We ran r2SCAN+rVV10 on the etch step (*N)TiF3 + HCl(g) → *NH + TiClF3(g) (HCl breaking the last Ti-N back bond; once the site has reacted with 2 HF; Ti in place of the reacting Si atom; the site also has a dative bond to *NH; the site also has a dative bond to *NH2) on β-Si$_{3}$N$_{4}$(0001) with surface group densities of 6.0 nm⁻² for NH$_{2}$ and 6.0 nm⁻² for NH (A$_{cell}$ = 1.50 nm²) (remark: the reference surface relaxed to a lower form) and found that its newly formed N–H bond distance in the product state is 1.01 angstrom.